First-principles data

| compound | symmetry | system | functional | remark | result | experiment |
|---|---|---|---|---|---|---|
| HgInAlSiAs4 | I-4 | temperature: 300, grain: 50 | Boltzmann equation in PET-MAD, on a structure that the potential relaxed and DFT didn't | - | coherence fraction κC/κL at room temperature (MLIP, BTE) 1.34 %; relative weight of the four-phonon channel in the scattering of phonons that carry heat, from MLIP-based Boltzmann transport at room temperature 14.1 %; thermal-conductivity-weighted median phonon mean free path at room temperature from the BTE with a machine-learning interatomic potential 165.6 nm; κL along a at room temperature (MLIP, BTE) 6.01 W/m-K; κph,b (300 K, MLIP + BTE) 6.01 W/m-K; c-axis lattice thermal conductivity at room temperature from the Boltzmann transport equation with a machine-learned potential 5.49 W/m-K | - |
| orthorhombic Zr2O | #58 | - | r2SCAN | - | compression modulus 165 GPa | - |
| YbOs3PtSb12 | R-3 | (10-11) surface | r2SCAN | - | γ_surf 1.11 J m⁻² | - |
| trigonal ordered Ga0.5Al0.5P | #156 | - | r2SCAN | - | shear modulus μ 53 GPa; Young modulus 133 GPa | - |
| rhombohedral Fe4CoNi2 (0001) surface | #166 | - | r2SCAN | - | vacuum work function 3.79 eV | - |
| NbBi | P4/nmm | - | r2SCAN | - | net magnetic moment μ 0.00 Bohr magnetons per atom | - |
| trigonal Ba5CaP3 | #157 | - | r²SCAN, from the optical spectrum | - | intraband plasma frequency 1.82 eV | - |
| orthorhombic magnesium dihydride (MgH2) | #64 | - | r2SCAN | - | volumetric mass density 1.22 g/cc; signed distance to the hull of all other phases (positive above) 71 meV/atom; E_coh per atom 2.32 eV per atom | MgH2 (P42/mnm): density = 1.4 g/cm³, cohesive energy = 658.3 kJ/mol (enthalpy of atomisation at 298 K) |
| monoclinic Ho13Cr5Sb6O42 | #12 | temperature: 300 | Boltzmann equation in r²SCAN+U | - | r2SCAN+U average phonon linewidth-to-frequency ratio at room temperature 3.9 %; off-diagonal share of the phonon thermal conductivity at room temperature in an r2SCAN+U BTE calculation 32.24 % | - |
| Al6TeO12 | P-1 | (101) surface | r2SCAN | - | γ_surf 0.95 J m⁻² | - |
| monoclinic ordered Cd0.25Zn0.75Sb2O4 | #5 | - | Meep, on r²SCAN+rVV10 with the gap of HSE06 | - | ER of the wire-grid polarizer (WGP) at 193 nm 40.2 dB; 193 nm transmittance as a wire-grid polarizer 28 % | - |
| trigonal Pd5Zn5Sb | #156 | - | r²SCAN+rVV10 | - | compression modulus 142 GPa | - |
| γ-BiB3O6 | P21/c | - | r²SCAN with the gap of HSE06, with independent particles | - | largest principal refractive index in the long-wavelength limit 2.00; WDD single-effective-oscillator energy Eo 9.7 eV | - |
| rhombohedral ScTaC2 | #166 | spin-orbit: if heavy | the Boltzmann equation for a metal (r²SCAN, scaled by Ziman's formula, with PBEsol's spin-orbit correction) | - | phonon contribution to the resistivity at 77 K from Ziman's formula with the r2SCAN functional and any spin-orbit coupling (SOC) correction 2.05 μΩ·cm | - |
| alpha-ThSi2-type LaSi2 | I41/amd | - | r²SCAN, for the best-conducting or the mean polarisation | above a zero of ε1 at 2.67 eV that is too damped to count | lowest plasmon resonance energy (max-conductivity or avg. polarization) 14.53 eV | - |
| trigonal germanium ditelluride (GeTe2) | #164 | - | r²SCAN+D4 | - | shear modulus μ 10 GPa; Young modulus 27 GPa | - |
| tetragonal Ag2HgSiTe4 | #82 | - | r2SCAN | - | shear modulus μ 14 GPa; Young modulus 39 GPa | - |
| rhombohedral ZnAl3SiAs5 | #160 | - | r2SCAN | - | E_form -0.41 eV per atom | - |
| tetragonal PdCu3 | #139 | - | r2SCAN | - | volumetric mass density 9.96 g/cc; signed distance to the hull of all other phases (positive above) -11 meV/atom; E_coh per atom 4.04 eV per atom; total density of states (TDOS) at EF 0.30 per eV per atom | - |
| SrAcGaTiO6 | P4/nmm | (001) surface | r2SCAN | - | γ_surf 1.26 J m⁻² | - |
| tetragonal Na3IrB | #129 | - | r2SCAN | - | atomic volume 25.4 Å^3/atom | - |
| trigonal RbK2Bi2InS6 | #164 | - | r²SCAN+rVV10 | - | compression modulus 47 GPa | - |
| cubic ZnIr2Se4 (310) surface | #227 | - | r²SCAN+rVV10 | may be polar | γ_surf 1.16 J m⁻² | - |
| monoclinic Hf4Ti2RhIr5Bi2Sb4 | #11 | - | r²SCAN, with independent particles | - | 365 nm k value of the film 2.72; film refractive index at 365 nm 3.14 | - |
| orthorhombic CaAgVO4 | #62 | - | HSE06 | - | theoretical bandgap 3.74 eV | - |
| orthorhombic MgCoAl4 | #63 | - | r2SCAN | - | atomic volume 16.0 Å^3/atom | - |
| monoclinic InSn2SbO8 | #15 | - | TASK | - | theoretical direct–fundamental bandgap difference (TASK) 0.00 eV | - |
| tetragonal zinc aluminum telluride (ZnAl2Te4) | #112 | - | HSE06 | - | theoretical bandgap 2.31 eV | - |
| Laves phase KBi2 | - | - | r2SCAN | - | net magnetic moment μ 0.00 Bohr magnetons per atom | - |
| orthorhombic CrSi2O5 | #62 | temperature: 300 | r2SCAN | without scattering by spins | lattice contribution to the thermal conductivity at room temperature, maximized over direction (Boltzmann equation, r2SCAN functional) 7.52 W/m-K; Tr(κL)/3 of the isotopically pure material at room temperature (BTE, r2SCAN functional) 4.13 W/m-K; lattice thermal conductivity κa at room temperature from r2SCAN BTE calculations 1.43 W/m-K; b-axis κl at room temperature obtained by solving the BTE with the r²SCAN functional 7.52 W/m-K; lattice thermal conductivity along the c axis at room temperature (BTE, r2SCAN) 3.35 W/m-K | - |
| cubic BeGaB | #216 | temperature: 300 | HSE06 | - | c-axis κl at room temperature obtained by solving the BTE at the HSE06 level 19.92 W/m-K | - |
| monoclinic Ti2Nb3Co4CuGe5 | #5 | - | r2SCAN | - | net magnetic moment μ 0.00 Bohr magnetons per atom | - |